Simulation summary

Task: estimate the DFT-r2SCAN result for Sb on In's site at the antiphase boundary on (110) in InAs in F$\bar{4}$3m, no. 216 (laterally displaced from the ideal structure, net charge 0 e (e > 0)) (remark: not checked against measurements; the reference site may not be converged).
Answer: ΔE$_{seg}$ (site adjacent to the fault plane, nearest position, negative = segregation favored) -0.327 eV

Task: estimate the r2SCAN+rVV10 on rescaled rev-vdW-DF2 geometries result for W substituting for one Co atom at a depth of 0.1 Å in Co/Si-terminated CoSi(100) (remark: the same calculation in rev-vdW-DF2 missed its lab check on pure metals; the slab may have a lower magnetic state).
Answer: energy of segregation from the corresponding site 4.3 Å deep to this site (negative if favorable) -0.56 eV

Q: What does DFT-r2SCAN give for Sc on In's site at the I2 stacking fault on (0001) in InN in P6$_{3}$mc, no. 186 (charge state 0) (remark: not checked against measurements)?
A: The ΔE$_{seg}$ (site adjacent to the fault plane, nearest position, negative = segregation favored) is 0.050 eV, the segregation energy at the lowest-energy site near the fault (negative = bound) is 0.005 eV and the change in fault energy per 1% of sites, estimated for a dilute random solid solution is 1.4 mJ/m².

Task: estimate the HSE06 on r2SCAN geometries (VASP) result for Ca on Al's site at the intrinsic stacking fault on (111) in AlSb in F$\bar{4}$3m, no. 216 (charge state -1) (remark: not checked against measurements; uncertain by about 0.005 eV from the potential step across the fault).
Answer: dopant segregation energy at the site closest to the fault plane, taken from the side of the polar fault with the lower dopant energy, negative values meaning segregation is favored -0.118 eV

Q: What does PBEsol on rescaled r2SCAN geometries (VASP) give for Hf on Au's site at the intrinsic stacking fault on (111) in Au in Fm$\bar{3}$m, no. 225 (remark: not checked against measurements)?
A: The ΔE$_{seg}$ (site adjacent to the fault plane, nearest position, negative = segregation favored) is 0.022 eV and the segregation energy at the lowest-energy site near the fault (negative = bound) is -0.004 eV.

Q: What does HSE06 on r2SCAN geometries give for the N vacancy at the prismatic stacking fault on (11-20) in AlN in P63mc (with a shift of 1/2[1-101], charge +1) (remark: not checked against measurements)?
A: The ΔE$_{seg}$ (site adjacent to the fault plane, nearest position, negative = segregation favored) is -0.464 eV.

Task: estimate the PBEsol on rescaled r2SCAN geometries (VASP) result for interstitial Au at the intrinsic stacking fault on (111) in Si in Fd-3m (charge +1) (remark: not checked against measurements).
Answer: minimum segregation energy over the fault sites (E$_{seg}$ < 0 when bound) -0.274 eV

Q: What does BEEF-vdW on rescaled rev-vdW-DF2 geometries give for W_Si in RhSi(011) (MnP type, Si termination, depth 2.6 Å) (axis convention b < a < c) (remark: the same calculation in rev-vdW-DF2 missed its lab check on pure metals; a whole plane shifted sideways, so it may depend on the slab's size; reference state: a whole plane shifted sideways, so it may depend on the slab's size)?
A: The energy of segregation from the corresponding site 4.2 Å deep to this site (negative if favorable) is -0.62 eV.

Q: What does r2SCAN+rVV10 on rescaled rev-vdW-DF2 geometries give for Si in place of one Zr atom 4.3 Å below the Si-terminated ZrSi2(021) surface (axes c < a < b) (remark: the same calculation in rev-vdW-DF2 missed its lab check on pure metals; reference state: metastable, as a structure with a displaced host atom lies lower)?
A: The energy of segregation from the corresponding site 4.6 Å deep to this site (negative if favorable) is 0.03 eV.

Task: estimate the PBEsol on r2SCAN geometries result for In on Zn's site at the intrinsic stacking fault on (111) in ZnTe in F$\bar{4}$3m, no. 216 (charge state +1) (remark: not checked against measurements).
Answer: dopant segregation energy at the site closest to the fault plane, taken from the side of the polar fault with the lower dopant energy, negative values meaning segregation is favored -0.011 eV

Q: What does DFT-r2SCAN give for Ta on Al's site at the antiphase boundary on (110) in RhAl in Pm$\bar{3}$m, no. 221 (shift vector 1/2[1$\bar{1}$1], laterally offset from the ideal fault structure) (remark: not checked against measurements)?
A: The ΔE$_{seg}$ (site adjacent to the fault plane, nearest position, negative = segregation favored) is -0.987 eV.

Q: What does PBEsol on rescaled r2SCAN geometries (VASP) give for Bi on Si's site at the triple Shockley stacking fault (5,3) on (0001) in SiC in P6$_{3}$mc, no. 186 (4H stacking, Zhdanov indices ordered towards the Si face, total charge +1 e) (remark: not checked against measurements; uncertain by about 0.01 eV from the potential step across the fault)?
A: The segregation energy (on the site nearest the fault plane, negative if bound, from the bulk's hexagonal site, from the side of the polar fault on which the guest's energy is lower) is 0.199 eV and the segregation energy (on the lowest site near the fault, negative if bound, from the bulk's hexagonal site, from the side of the polar fault on which the guest's energy is lower) is 0.125 eV.